First-principles data

When SiH(CH3)3* to SiH(CH3)2* + CH3* conversion on an acac-precovered Ir(111) surface (3.1 acac per nm²) (1.61 nm² cell, acac: acetylacetonate) is calculated with rev-vdW-DF2 (remark: this method missed its lab check on clean surfaces' barriers; the layer has a lower arrangement that the search missed; the layer rearranges into a lower form than its reference; the search may have missed a lower arrangement of the layer; the barrier may be too low, as DFT didn't follow the whole path), the transition-state energy relative to the adsorbed reactant is 2.60 eV and the transition-state energy referenced to the vapor-phase reactant is 2.27 eV.